## gas-phase ligand exchange Ni(acac)2 + Al(CH3)3 → Ni(acac)(CH3) + Al(acac)(CH3)2, acac: acetylacetonate
r²SCAN-D4//ωB97X-D3(BJ) results
remark: not checked against measurements; a ground state's spin is unsure
transition-state enthalpy at 298 K (relative to the separated reactants, triplet path, step 2 of 2): -56.5 kJ/mol

## substitutional O at the C site near the interface between SiO2 and the polar faces of 4H-SiC, 6.2 Å into the 4H-SiC from interface 2, the C face, (000-1), of 4H-SiC against SiO2, at a site bonded to 4 Si
TASK results
remark: one site in one model; the same calculation in HSE06 missed its lab check
effective correlation energy U (charge +1): 0.26 eV

## amorphous multicomponent oxide with In, Ga and Zn cations in a mole ratio of 1:1:4, O atom (of a hydroxyl; neighbours Zn at 1.99 Å (which has 4 O), In at 2.17 Å (6 O), Ga at 2.27 Å (5 O); H at 0.982 Å; 0.98 Å from the defect) at interstitial H (charge +1; as a hydroxyl; nearest metals Zn at 2.3 Å, Ga at 2.6 Å, Ga at 2.7 Å, In at 2.9 Å and Zn at 2.9 Å)
DFT-r2SCAN results
remark: not checked against measurements; a learned potential made the glass; without the cell's charged background, about 0.2 eV higher per unit of positive charge; with the core hole its sign may differ
initial-state O 1s binding-energy shift (relative to its element's mean in the defect-free film): 0.53 eV
initial-state O 1s binding-energy shift (relative to the same atom without the defect): 1.12 eV

## gas-phase proton-transfer reaction SiCl(CH3)3 + HI → SiClI(CH3)2 + CH4
transition-state theory with Eckart tunneling on ωB97M-V//ωB97X-D3(BJ) results
remark: this method missed its lab check on rates
log10 of the reaction probability per collision (100 °C, high-pressure limit): -24.9
log10 of the reaction probability per collision (200 °C, high-pressure limit): -20.5
log10 of the reaction probability per collision (300 °C, high-pressure limit): -17.6
log10 of the reaction probability per collision (400 °C, high-pressure limit): -15.6

## C on O's site with added H near the interface of amorphous SiO2 on amorphous InGaZnO4 (model 2), 1.9 Å into the amorphous InGaZnO4 from interface 1
DFT-HSE06 results
remark: one site in one model; this method missed its lab check
isotropic C-13 hyperfine coupling of the atom with the most spin (charge state +2): 43.0 MHz

## amorphous Ga-Zn-O with Ga:Zn = 1:2, Zn atom (neighbours O at 1.92, 1.95, 2.04 and 2.23 Å; nearest metal Zn at 2.87 Å; 5.14 Å from the defect) at an O vacancy holding one H (charge 0; as H on metal; the missing O was bonded to 1 Ga and 3 Zn; nearest metals Ga at 1.7 Å, Zn at 2.0 Å, Zn at 2.8 Å, Zn at 3.1 Å and Ga at 3.5 Å)
LAK on r²SCAN geometries results
remark: not checked against measurements; a learned potential made the glass; the structure isn't a minimum in HSE06; it may ionize in a larger cell; the isotropic part lacks core polarization; this form is never the stable one in HSE06
isotropic ⁶⁷Zn hyperfine coupling: 30.0 MHz
principal ⁶⁷Zn hyperfine value (smallest in size): 27.7 MHz
principal ⁶⁷Zn hyperfine value (middle in size): 28.4 MHz
principal ⁶⁷Zn hyperfine value (largest in size): 33.9 MHz

## elementary step CH3O* → CH3* + O* on the Al/Cu-terminated η2-CuAl(001) surface, with cell axes ordered b < c < a
optB88-vdW//rev-vdW-DF2 results
remark: the same calculation in rev-vdW-DF2 missed its lab check
activation barrier from the adsorbed reactant: 1.50 eV

## ferroelectric orthorhombic (Pca2_1) Hf0.5Zr0.5O2(111) sandwiched between short-circuited Ir(111) electrodes, 6 cation planes thick, ordered alloy, fcc Ir strained to fit the film, abrupt single-domain model, polarization counted from cubic fluorite, with 1/2 N added for each outermost cation at its top interface, polarized away from the top interface
r²SCAN+rVV10 results
remark: not checked against measurements
out-of-plane polarization in the film's middle as a share of the bulk's: 81 %

## amorphous In-Zn oxide (In:Zn = 1:1), Zn atom (neighbours O at 1.87, 1.93 and 1.95 Å; nearest metal Zn at 2.69 Å; 4.74 Å from the defect) at an O vacancy holding one H (charge 0; as H on metal; the missing O was bonded to 1 In and 2 Zn; nearest metals Zn at 1.8 Å, Zn at 1.9 Å, In at 2.7 Å, Zn at 3.2 Å and Zn at 3.7 Å)
HSE06 on r²SCAN geometries results
remark: not checked against measurements; a learned potential made the glass; the isotropic part lacks core polarization; this form is never the stable one in HSE06
isotropic ⁶⁷Zn hyperfine coupling: 5.5 MHz
principal ⁶⁷Zn hyperfine value (smallest in size): -0.1 MHz
principal ⁶⁷Zn hyperfine value (middle in size): 0.5 MHz
principal ⁶⁷Zn hyperfine value (largest in size): 15.9 MHz

## ZrF4(-111) in the β phase, ligand transfer F* + B(CH3)3 → CH3* + BF(CH3)2, which hands CH3 to a top Zr atom (originally bonded to 6 F), 1.80 nm² cell
ωB97M-V//r²SCAN+rVV10 results
remark: not checked against measurements
adsorption energy before reaction (negative if bound): -0.36 eV
reaction energy (from the separated reactants to the separated products): 0.84 eV
reaction energy (from the separated reactants to the adsorbed products, before desorption): 0.35 eV
desorption energy of the gaseous product: 0.49 eV

## clean Pd(111), surface Pd atom (bonded to H and 9 Pd, and to Si of the adsorbate; 0.1 Å above the adsorbate-free surface's top heavy atom) beside reacted SiH(NMe2)3 (split into C6H18N3Si (on Pd) and H (on Pd)), coverage 0.95 per nm²
r²SCAN on r²SCAN+rVV10 geometries results
remark: other products may be lower
Bader charge of Pd (ground state): -0.32 e
Bader charge of Pd (with the core hole, counting its charge): -0.04 e

## amorphous multicomponent oxide with In, Ga and Zn cations in a mole ratio of 3:1:1, Zn atom (bonded to 4 O; 3.88 Å from the defect) at an O vacancy (charge 0; the missing O was bonded to 2 In and 1 Ga; nearest metals In at 1.6 Å, Ga at 1.7 Å, In at 2.2 Å, In at 3.1 Å and Zn at 3.5 Å)
HSE06 on r²SCAN geometries results
remark: such values missed their lab check; a learned potential made the glass
quadrupole coupling C_Q of ⁶⁷Zn: 22.5 MHz

## diamond cubic Si (space group Fd-3m), Te on Si's site, neutral, 1e20 defects/cm³
PBEsol (partly with r²SCAN force constants) + T-matrix and Boltzmann transport results
remark: the same calculation in r2SCAN missed its lab check; rough, as its electronic state depends on the k-points; sensitive to a small gap between the defect's levels
lattice thermal conductivity at 200 K: 66.2 W/(m K)
lattice thermal conductivity at 400 K: 39.5 W/(m K)
lattice thermal conductivity at 600 K: 28.8 W/(m K)

## InGaZnO4 in a low-density amorphous state at 5.53 g/cm³, O atom (of those within 4 Å) whose 1s level changes most at interstitial H (charge -1)
HSE06 ΔSCF on r²SCAN geometries results
remark: not checked against measurements; a learned potential made the glass; some sites include a lasting rearrangement of the glass; most sites probably have a lower form
scatter (1σ) of the core-level O 1s binding-energy shift (over 32 sites): 0.33 eV

## wurtzite GaN (space group P63mc), Mg on Ga's site next to Mn on Ga's site, charge 0, spin 3/2, about Cs symmetry, nucleus: Ga with 4 N at 1.94 to 1.95 Å, 3.22 Å from the atom with the most spin, mean of 2 alike
DFT-HSE06 results
quadrupole coupling eQVzz/h of ⁶⁹Ga: 4.93 MHz
field-gradient asymmetry η: 0.58
net spin on the atom (in its Voronoi cell): 0.013 electrons
net s spin on the atom (in its PAW sphere): 0.003 electrons
net p spin on the atom (in its PAW sphere): 0.006 electrons
net d spin on the atom (in its PAW sphere): 0.003 electrons

## the transition state of the gas-phase protolysis SiH3N(CH3)2 + HN(CH3)2 → SiH2(N(CH3)2)2 + H2, singlet path
ωB97X-D3(BJ) results
magnitude of the imaginary frequency: 1413 cm-1
Si-H distance (additional bond between the two reactants): 1.95 Å
Si-H Mayer bond order (additional bond between the two reactants): 0.16
total Hirshfeld charge on the first reactant's atoms: -0.15 e